Computed values

HISS + transition-state theory with r²SCAN prefactors predicts that O-site vacancy in an amorphous InGaZnO₄ model cooled at 3 K/ps (168-atom sample no. 7) (remark: a learned potential made the glass; not checked against measurements) has a log10 of the defect's diffusivity in cm²/s (at 100 °C, Fermi level at the conduction band minimum, with trapping at charge 0) of -33.9, a log10 of the defect's diffusivity in cm²/s (at 200 °C, Fermi level at the conduction band minimum, with trapping at charge 0) of -27.0, a log10 of the defect's diffusivity in cm²/s (at 300 °C, Fermi level at the conduction band minimum, with trapping at charge 0) of -22.4 and a log10 of the defect's diffusivity in cm²/s (at 400 °C, Fermi level at the conduction band minimum, with trapping at charge 0) of -19.2.
r²SCAN+rVV10 gives a C atom (in C10H9Co2O4; bonded to O and Co, and to 2 Ru and Al of the surface) of reacted dicobalt hexacarbonyl tert-butylacetylene (split into C10H9Co2O4 (on Al and Ru), 2 × CO (on Ru) and H (on Ru)) on clean (110)-oriented RuAl surface (coverage 1.00 per nm²) (remark: other products may be lower) a bond length C-O of 1.23 Å, a bond length C-Co of 1.87 Å, a shortest bond length C-Ru (to the surface) of 2.06 Å, a longest bond length C-Ru (to the surface) of 2.32 Å, a bond length C-Al (to the surface) of 2.35 Å and a height above the adsorbate-free surface's top heavy atom of 1.6 Å.
r²SCAN+rVV10//rev-vdW-DF2 predicts that MoOI₄(ads) → MoI₄(ads) + O(ads) on the Mo(321) surface (remark: this method puts whole depositions too far uphill) has a reaction energy (each species adsorbed separately) of -0.30 eV.
r²SCAN+rVV10 with HSE06 band edges gives Cr on Cd's site in wurtzite CdSe in P63mc (with the pure elements as reservoirs) (remark: not checked against measurements) a formation energy with Fermi level in mid gap of 0.94 eV and a most stable charge with Fermi level in mid gap of 0.00 e.
CCSD(T)//PBE0-D3(BJ) gives the gas-phase reaction ZrCp2Cl2 → ZrCp2Cl + Cl (remark: not checked against measurements) a bond dissociation enthalpy at 298 K of 422.2 kJ/mol.
ωB97M-V//ωB97X-D3(BJ) gives the gas-phase ion-pair formation e⁻ + Ta(O)H(OiPr)2 → Ta(O)H(OiPr)⁻ + OiPr⁺ (rearranged) + e⁻ (remark: not checked against measurements) a thermochemical threshold energy at 0 K of 9.95 eV.
DFT-r2SCAN gives the F-43m InP host with cadmium incorporated at 3.12% of the indium lattice positions (6.1×10²⁰ cm⁻³) (periodic array of neutral dopants, at the undoped r2SCAN+rVV10 lattice, site symmetry -43m) (remark: not checked against measurements) a mean nearest-neighbor distance of Cd of 2.546 Å, a displacement of Cd from the lattice site of 0.00 Å and a mean nearest-neighbor distance of the replaced atom in the undoped host of 2.549 Å.
ωB97M-V//ωB97X-D3(BJ) predicts that gaseous GePhCl3 (name: trichloro(phenyl)germane) has a change in the cation's energy on relaxing from the neutral's geometry of -0.23 eV.
PBEsol + Boltzmann transport with a constant mean free path predicts that ZrCuSi2 in P4/nmm (r2SCAN structure) (remark: not checked against measurements) has a transverse orbital magnetoresistance Δρ/ρ (averaged over three axes, with field times mean free path at 100 T nm) of 2.1 %, a transverse orbital magnetoresistance Δρ/ρ (averaged over three axes, with field times mean free path at 1000 T nm) of 51 %, a longitudinal orbital magnetoresistance Δρ/ρ (averaged over three axes, with field times mean free path at 100 T nm) of 1.1 % and a longitudinal orbital magnetoresistance Δρ/ρ (averaged over three axes, with field times mean free path at 1000 T nm) of 17 %.
transition-state theory on rev-vdW-DF2//r²SCAN+rVV10 predicts that the reaction AsH3(g) → AsH2* + H* (dissociative adsorption; AsH2 goes to the Ga atom and H to the Si atom) at the two atoms of one dimer (bare Si and bare Ga) on clean Si(001)-2×1 (2.36 nm² cell) (remark: r2SCAN+rVV10 missed its lab check on barriers; a lower path may exist; the adsorbed state is at another site) has a log10 of the rate constant of crossing the barrier in s⁻¹ (from the adsorbed state, 400 °C) of 7.6, a log10 of the rate constant of crossing the barrier in s⁻¹ (from the adsorbed state, 600 °C) of 8.8, a log10 of the rate constant of crossing the barrier in s⁻¹ (from the adsorbed state, 800 °C) of 9.6 and a log10 of the rate constant of crossing the barrier in s⁻¹ (from the adsorbed state, 1000 °C) of 10.2.
r²SCAN on r²SCAN+rVV10 geometries predicts that N substituting for O at a (011)-oriented head-to-tail 90° domain wall in ferroelectric orthorhombic HfO₂ (Pca21) (a twin that exchanges b and c, by the operation (a,c,b), charge -1, defect at (0.25, 0.75, 0.75) of the non-polar parent's cell, 3-fold O site, one defect per 74 Å² of wall) (remark: not checked against measurements; the periodic cell distorts the wall's potential step; the wall slides freely from some places; uncorrected for its images' field, which can attract the wall) has a binding energy to the wall (positive if they attract) of 0.120 eV.
TASK on r²SCAN geometries gives chlorine-doped SnO₂ (space group P42/mnm) with 2.08% of the oxygen substituted (1.1×10²¹ dopant atoms/cm³) (periodic array of neutral dopants, at the undoped r2SCAN lattice, site symmetry mm2, no spin-orbit coupling) (remark: the same calculation in HSE06 missed its lab check; another form is close in energy, and other methods may prefer it) a computed change in the band gap (undoped host with as many electrons in jellium) of -0.021 eV, a rise of the absorption edge (undoped host with as many electrons in jellium) of 1.390 eV, an optical effective mass (undoped host with as many electrons in jellium) of 0.412 m_e and a unscreened plasma energy (undoped host with as many electrons in jellium) of 1.96 eV.
r²SCAN+rVV10 gives the reaction N-H* + MoCl5 → N-MoCl4* + HCl at a full inhibitor layer of 1,2,4-triazole (bound by triazole + NH2* → C2H2N3* + NH3; 3.4 per nm²) on non-crystalline Si₃N₄ with 4.3 surface NH₂ and 4.3 surface NH per square nanometer (1.16 nm² cell) (remark: one patch of a glass that a learned potential made; the slab has a lower form) a Bader charge of the reacting N atom at the transition state of -1.93 e, a Bader charge of the reacting H atom at the transition state of 0.41 e, a Bader charge of the reacting Mo atom at the transition state of 2.10 e and a Bader charge of the reacting Cl atom at the transition state of -0.50 e.
r²SCAN-D4/SMD//B3LYP-D4 predicts that the aqueous cleavage of the Si-O bond of Si(OH)2-O in the ring Si(OH)2O(SiH2O)4 (a cluster model of SiO2) by OH⁻ (3 further explicit waters, etchant at 1 mol/L, associative path) (remark: this method missed its lab check) has a Gibbs energy of the reactant complex relative to the separated reactants (25 °C) of -31.3 kJ/mol, a Gibbs energy of the first transition state relative to the separated reactants (Si-O forms and H transfer, 25 °C) of 30.5 kJ/mol, a Gibbs energy of the intermediate relative to the separated reactants (adduct, 25 °C) of -4.2 kJ/mol, a Gibbs energy of the second transition state relative to the separated reactants (Si-O breaks, 25 °C) of 18.6 kJ/mol and a Gibbs energy of the product complex relative to the separated reactants (25 °C) of -39.1 kJ/mol.
PBEsol + transition-state theory with r²SCAN vibrations predicts that orthorhombic Al₂Ti in Cmmm (0.2 at.% excess Ti, with the a axis shorter than b) (remark: the same calculation in r2SCAN missed its lab check on diffusion in compounds; a lower path may exist) has a Arrhenius activation energy at 300 °C of the net-transport (not tracer) diffusivity of Al (along a) of 2.43 eV, a log10 of the net-transport (not tracer) diffusivity of Al in cm²/s at 100 °C (along a) of -35.2, a log10 of the net-transport (not tracer) diffusivity of Al in cm²/s at 300 °C (along a) of -23.8 and a log10 of the net-transport (not tracer) diffusivity of Al in cm²/s at 400 °C (along a) of -20.6.
DFT-HSE06 gives Mn migration by the interstitial mechanism in HfZrO4 in Pc (an ordered alloy, path: the lowest for long-range travel along one line, charge +3) (remark: not checked against measurements) a migration barrier of 2.50 eV.
RPBE on r²SCAN+rVV10 geometries gives an orthorhombic (Pca2_1) Hf₀.₅Zr₀.₅O₂(001) ferroelectric capacitor with Mo(110) electrodes at zero bias (8 cation planes thick, ordered alloy, bcc Mo strained to fit the film, abrupt single-domain model, polarization counted from cubic fluorite, with 1/2 H added for each outermost cation at its top interface, at the top electrode) (remark: the same calculation in r2SCAN+rVV10 missed its lab check; includes any change in the interface's bonding) a change in the electron barrier on polarization switching (pointing away from the electrode minus toward it) of -0.24 eV.
ωB97M-V//ωB97X-D3(BJ) predicts that gaseous Au(CNMe) (name: (methyl isocyanide)gold) (remark: not checked against measurements; unsure, as CCSD(T) disagrees) has an anion vertical detachment energy (the anion is in loosely held pieces) of 2.37 eV.
transition-state theory on r²SCAN+rVV10 gives the reaction SiCl2(g) + H* → SiHCl2* (insertion in a surface bond) at a surface Si atom on biaxially strained H-covered Si(001)-(2×1), ε = −3.0% (2.22 nm² cell) (remark: not checked against measurements) a log10 of the rate constant of crossing the barrier in s⁻¹ (from the adsorbed state, 800 °C) of 10.2 and a log10 of the rate constant of crossing the barrier in s⁻¹ (from the adsorbed state, 1000 °C) of 10.5.
transition-state theory on HSE06-D3(BJ)//r²SCAN+rVV10 gives the reaction AsH3(g) → AsH2* + H* (dissociative adsorption) at the two atoms of one dimer (bare Si and bare Si) on clean Si(001)-2×1, with one Sn atom just under the site (2.36 nm² cell) (remark: r2SCAN+rVV10 missed its lab check on barriers) a log10 of the rate of crossing the barrier in s⁻¹ (from the gas at 1 Torr, per free site, 800 °C) of 4.5 and a log10 of the rate of crossing the barrier in s⁻¹ (from the gas at 1 Torr, per free site, 1000 °C) of 4.3.
DFT-r2SCAN predicts that Y-doped wurtzite GaN with Y on 8.33% of cation sites ((0001) film at 0% biaxial strain, one quasi-random Ga44Y4N48 cell) (remark: not checked against measurements) has a static permittivity perpendicular to c (at fixed strain) of 10.19 and a static permittivity along c (at fixed strain) of 11.67.
harmonic transition-state theory on optB88-vdW//rev-vdW-DF2 gives cyclo[CH(SiCl₃)CHCHCHCH](ads) → Cp(ads) + SiCl₃(ads) on the Si-terminated (111) surface of C54-TiSi₂ (remark: the same calculation in rev-vdW-DF2 missed its lab check on barriers; a lower path, on which other bonds change too, may exist) a log10 of the forward rate constant in s⁻¹ (200 °C) of 0.0, a log10 of the forward rate constant in s⁻¹ (300 °C) of 2.3, a log10 of the forward rate constant in s⁻¹ (400 °C) of 3.9 and a log10 of the reaction probability per collision from the gas (300 °C) of -9.2.
ωB97M-V/SMD//B3LYP-D4 predicts that the cleavage of the Si–N bond by H₃PO₄ in water for the Si(NH₂)₃-NHCH₃ cluster model of SiCN (3 further explicit waters, etchant at 1 mol/L, associative path) (remark: this method missed its lab check; probably overstates the barrier, as another protonated group would leave first; ωB97M-V's Si-N barriers are far below those from measured etch rates) has a Gibbs energy barrier at 25 °C (largest rise from the reactants or any minimum reached first) of 46.2 kJ/mol and a log10 of the Eyring rate per bond in s⁻¹ (25 °C, 1 mol/L of etchant) of 4.7.
ωB97M-V//r²SCAN+rVV10 gives the reaction O-[C6H15Si]* + HfCl4 → O-HfCl3* + [C6H15Si]Cl at a full inhibitor layer of butyl(dimethylamino)dimethylsilane (bound by SiMe2(nBu)(NMe2) + H* → SiC6H15* + C2H7N; 2.1 per nm²) on a-SiO₂ slab with 4.1 surface OH per nm² (1.45 nm² cell) (remark: not checked against measurements; one patch of a glass that a learned potential made; the slab has a lower form) a transition-state energy (relative to the separated reactants) of 1.01 eV, an activation barrier (from the adsorbed state) of 1.98 eV, a reaction energy (from the separated reactants to the adsorbed products) of 0.30 eV and a reaction energy (from the separated reactants to the separated products) of 0.74 eV.